DFT results

compound  case  functional  remark  result
Ni(CO)4/NiAl(110) adsorption system (Al/Ni-terminated, 6.4 CO/nm² preadsorbed)  0.94 nm² of surface per periodic cell  rev-vdW-DF2  -  net atoms-in-molecules (AIM) charge of the adsorbate -0.01 e; adsorption-induced work function change -0.20 eV; highest harmonic wavenumber of the adsorbate 2100 cm^-1
adsorbed C atom on Mo(110)  -  rev-vdW-DF2  -  net atoms-in-molecules (AIM) charge of the adsorbate -1.30 e; adsorption-induced work function change at a coverage of one adsorbate per 1.12 nm² 0.06 eV; highest harmonic wavenumber of the adsorbate 748 cm^-1
atomic N adsorbed on fluorinated monoclinic ZrO2(-111), with 18.0 F per nm²  0.75/nm² coverage  r2SCAN+rVV10  distant slab atoms move, so it may depend on the cell's size; the surface is metastable, as it has a lower form; a bond of the surface opens  net QTAIM charge of the adsorbate -0.42 e; shift in the local vacuum level above the surface upon adsorption -0.48 eV; absolute net spin population of the adsorbate from Hirshfeld analysis 0.64 Bohr magnetons
RuCp2 adsorbed on bare Ti(0001)  coverage 0.84 per nm², intact  r2SCAN+rVV10  partly dissociated, with a bond stretched by over 18%; may include a change of the slab's magnetic state; the slab's magnetism is unchecked; the slab's magnetism is probably much exaggerated; at best metastable, as a reacted form is lower in r2SCAN+rVV10; some Bader basins are ill defined  net QTAIM charge of the adsorbate -3.15 e
Si2H6 on Si(100)-(2×1) with each dimer atom capped by a single F  adsorbed as the whole molecule, 0.85 per square nanometre  r2SCAN+rVV10  at best metastable, as a reacted form is lower in r2SCAN+rVV10; some Bader basins are ill defined  net QTAIM charge of the adsorbate 0.06 e
ZnEt2 adsorbed on a free monolayer of h-BN  adsorbed as the whole molecule, 0.74 per square nanometre  r2SCAN+rVV10  -  net QTAIM charge of the adsorbate -0.01 e; shift in the local vacuum level above the surface upon adsorption 0.04 eV
CH3(ads) on Ir(111) (1.9 CH3C5H4/nm² preadsorbed)  1.61 nm² of surface per periodic cell  rev-vdW-DF2  -  net atoms-in-molecules (AIM) charge of the adsorbate -0.16 e; adsorption-induced work function change -0.06 eV; highest harmonic wavenumber of the adsorbate 3004 cm^-1
Rh(acac)(CO)2 adsorbed on Rh(111) precovered with 23.5 B per nm²  1.57 nm² cell, acac: acetylacetonate  rev-vdW-DF2  the surface itself rearranges; the layer has a lower arrangement that the search missed; the search may have missed a lower arrangement of the layer  net atoms-in-molecules (AIM) charge of the adsorbate -2.74 e; adsorption-induced work function change -0.72 eV; highest harmonic wavenumber of the adsorbate 3062 cm^-1
AlCl3 adsorbed on hydroxylated m-HfO2(001), 7.6 bridging OH nm⁻²  adsorbed as the whole molecule, 0.95 per square nanometre  r2SCAN+rVV10  at best metastable, as a reacted form is lower in r2SCAN+rVV10  net QTAIM charge of the adsorbate 0.07 e; shift in the local vacuum level above the surface upon adsorption 0.74 eV
TMSDMA on the clean Ni(111) surface  adsorbed as the whole molecule, 1.20 per square nanometre  r2SCAN+rVV10  -  net QTAIM charge of the adsorbate 0.01 e; work function change upon adsorption -1.55 eV; absolute net spin population of the adsorbate from Hirshfeld analysis 0.03 Bohr magnetons
hexafluorobutadiene adsorbed on α-quartz SiO2(0001) with 9.7 geminal silanols per nm²  adsorbed as the whole molecule, 0.70 per square nanometre  r2SCAN+rVV10  -  net QTAIM charge of the adsorbate -0.02 e; shift in the local vacuum level above the surface upon adsorption 0.04 eV
SiH2(NHtBu)2 adsorbed on fluorinated α-Al2O3(0001), with 15.3 bridging F per nm²  adsorbed as the whole molecule, 0.73 per square nanometre  r2SCAN+rVV10  -  net QTAIM charge of the adsorbate 0.04 e; shift in the local vacuum level above the surface upon adsorption -0.03 eV
CH2C(O)CHNCH2O/Cu(111) adsorption system  -  rev-vdW-DF2  -  net atoms-in-molecules (AIM) charge of the adsorbate -1.17 e; adsorption-induced work function change at a coverage of one adsorbate per 0.9 nm² -1.14 eV; highest harmonic wavenumber of the adsorbate 3167 cm^-1
cyclic adsorbate cyclo[C(CC)CHCHC(CH2)CHCH] on a Ru(0001) slab  -  rev-vdW-DF2  -  net atoms-in-molecules (AIM) charge of the adsorbate -1.20 e; adsorption-induced work function change at a coverage of one adsorbate per 1.02 nm² -0.94 eV; highest harmonic wavenumber of the adsorbate 3065 cm^-1
Ti(OiPr)4 adsorbed on bare rutile SnO2(110)  adsorbed as the whole molecule, 0.58 per square nanometre  r2SCAN+rVV10  -  net QTAIM charge of the adsorbate 0.21 e; shift in the local vacuum level above the surface upon adsorption -1.64 eV
Al(NMe2)3 adsorbed on bare Ge(100), with buckled dimers (p(2×2))  coverage 0.78 per nm², intact  r2SCAN+rVV10  -  net QTAIM charge of the adsorbate 0.24 e; shift in the local vacuum level above the surface upon adsorption -1.01 eV
SiBrCH3/HfSi(210) (Si termination, lattice parameters b < c < a)  -  rev-vdW-DF2  some starts fell apart, so it may be short-lived  net atoms-in-molecules (AIM) charge of the adsorbate -0.47 e; adsorption-induced work function change at a coverage of one adsorbate per 1.07 nm² -0.14 eV; highest harmonic wavenumber of the adsorbate 3038 cm^-1
CH3 adsorbed on Al-terminated θ-CuAl2(001) precovered with 6.8 CH3 per nm²  1.46 nm² of surface per periodic cell  rev-vdW-DF2  the surface itself rearranges  net atoms-in-molecules (AIM) charge of the adsorbate -0.67 e; adsorption-induced work function change -0.02 eV; highest harmonic wavenumber of the adsorbate 3064 cm^-1
AlMe2Cl adsorbed on bare In0.5Ga0.5As(110)  coverage 0.69 per nm², intact  r2SCAN+rVV10  the alloy is an ordered stand-in  net QTAIM charge of the adsorbate 0.02 e; shift in the local vacuum level above the surface upon adsorption 0.08 eV
TMA/Al(111) (clean surface)  adsorbed as the whole molecule, 0.91 per square nanometre  r2SCAN+rVV10  some Bader basins are ill defined  net QTAIM charge of the adsorbate -0.14 e
HfI4/β-Si3N4(0001) with 6.0 F nm⁻² and 6.0 NH nm⁻²  adsorbed as the whole molecule, 0.67 per square nanometre  r2SCAN+rVV10  -  net QTAIM charge of the adsorbate 0.08 e; shift in the local vacuum level above the surface upon adsorption 0.05 eV
COS adsorbed on Si0.5Ge0.5(100)-(2×1), with one H on each dimer atom  coverage 0.82 per nm², intact  r2SCAN+rVV10  one random arrangement of the alloy  net QTAIM charge of the adsorbate -0.02 e; shift in the local vacuum level above the surface upon adsorption 0.06 eV
Ru(EtCp)2 adsorbed on fluorinated β-Ga2O3(010), with 2.9 terminal F and 8.7 bridging F per nm²  adsorbed as the whole molecule, 0.73 per square nanometre  r2SCAN+rVV10  the surface is metastable, as it has a lower form; a bond of the surface opens  net QTAIM charge of the adsorbate 0.71 e; shift in the local vacuum level above the surface upon adsorption -1.88 eV
OSiO/IrSi(011), Si-terminated, axes b < a < c  -  rev-vdW-DF2  -  net atoms-in-molecules (AIM) charge of the adsorbate -1.08 e; adsorption-induced work function change at a coverage of one adsorbate per 1.57 nm² 0.27 eV; highest harmonic wavenumber of the adsorbate 740 cm^-1